First-principles data

formula  system  functional  remark  mean bond length ⟨r⟩ of the stretching bonds [Å]  Cartesian force constant of the bonded pair projected onto the bond axis [eV/Å²]
pristine Mo(110)  band of the symmetric C-H stretch of CH3 bonded to C (2 modes per cell) at the reacting site after the step AlMe2(OiPr) → AlMe(OiPr)* + Me*, cell area 1.1 nm²  r²SCAN+rVV10  the product may have lower forms  1.094  29.4